Calculated properties

When LaSc3Fe (space group Pm-3m, No. 221) is calculated with DFT (r2SCAN), the formation energy is 0.08 eV per atom.
We ran DFT (r2SCAN) on SrCdP2O7 (space group P21/c) and found that its formation energy is -2.58 eV per atom.
We ran r2SCAN+rVV10 on niobium oxytrifluoride (NbOF3) (space group P4_2/mnm, No. 136) and found that its formation energy is -3.23 eV per atom.
We ran DFT (r2SCAN) on U2Re2C3 (space group C2/m, No. 12) and found that its formation energy is -0.18 eV per atom.
We ran DFT (r2SCAN) on LaNiGa11 (space group C2/m, No. 12) and found that its formation energy is -0.17 eV per atom.
When InGaAlSb3 (space group Imm2, No. 44) is calculated with r2SCAN+rVV10, the formation energy is -0.20 eV per atom.
We ran DFT (r2SCAN) on LaYNi2B2N2 (space group P4mm, No. 99) and found that its formation energy is -1.08 eV per atom.
When Ca4IrZn (space group C2/c, No. 15) is calculated with DFT (r2SCAN), the formation energy is -0.28 eV per atom.
We ran DFT (r2SCAN) on Fe2IrGa (space group F-43m, No. 216) and found that its formation energy is -0.26 eV per atom.
When C13H16BF2NO3 (space group P1, No. 1) is calculated with r2SCAN+rVV10, the formation energy is -0.47 eV per atom.
When Ta3Nb3Pt2 (space group R32, No. 155) is calculated with DFT (r2SCAN), the formation energy is -0.46 eV per atom.
We ran DFT (r2SCAN) on Pr4Si3S12 (space group R3c, No. 161) and found that its formation energy is -1.65 eV per atom.